Simulation summary

1. NaAlS2 [C2/c]: PBEsol calculated band gap 3.37 eV